Simulation summary

We ran anisotropic Eliashberg theory in r2SCAN on AlSr<sub>2</sub>Si<sub>3</sub> (space group Imm2) and found that its r2SCAN superconducting critical temperature from the anisotropic Eliashberg equations with any spin–orbit coupling (SOC) correction applied is 1.5 K.
We ran r2SCAN on Pm2Au5 (space group Ibam) and found that its hyperbolic bandwidth is 0.00 eV, its C* is 9, its CIE L* is 78, its CIELAB red–green component is 2, its b* color value (+ yellow, − blue) is 9 and its minimum principal-axis plasma energy ħω_p,min is 3.13 eV.
We ran Boltzmann equation in r2SCAN on MoHfN<sub>2</sub> (space group Pnma) (remark: without scattering by electrons; metallic, and in good metals electrons carry most of the heat; the lattice part leaves out scattering by electrons, so may be too high) and found that its lattice thermal conductivity anisotropy ratio κ<sub>max</sub>/κ<sub>min</sub> at room temperature (BTE, r2SCAN) is 2.31, its lowest directional κ<sub>L</sub> at room temperature (r2SCAN, phonon BTE) is 9.58 W/m·K and its orientationally averaged κ<sub>lat</sub> at room temperature from r2SCAN is 13.8 W/m·K.
We ran r2SCAN+rVV10 on the (110) surface of In3PTe3 (space group Pmn21) and found that its E<sub>vac</sub> − E<sub>VBM</sub> is 5.6 eV.